Formula  Symmetry  Case  Functional  Remark  Zero phonon line (hole capture at charge -1) [eV]  Relaxation energy (hole capture at charge -1) [eV]  Mean phonon energy (hole capture at charge -1) [meV]  Lower bound on the Huang Rhys factor (hole capture at charge -1)  Classical barrier to nonradiative capture (hole capture at charge -1) [eV]  Emission peak if radiative (hole capture at charge -1) [eV]
HfZrO4  P21  P on O's site, site 2a at 0.43 0.14 0.37  r²SCAN with HSE06 band edges  further charges may be stable  3.11  0.88  58  15.2  1.40  2.23